Computed values

We ran GGA-PBEsol on the Sb$_{\mathrm{Se}}$ defect (site 4 of 6) in a sheet of WZrPdSe$_{6}$ (1-in-18 replacement) and found that its average DOS within approximately ±0.4 eV of the Fermi level is 0.294 states/eV per atom.
When Au substituting for Cu in Ca4Cu [Pm-3m] (1 in 8) is calculated with GGA-PBEsol (remark: doubtful), the average DOS within approximately ±0.4 eV of the Fermi level is 1.054 states/eV per atom.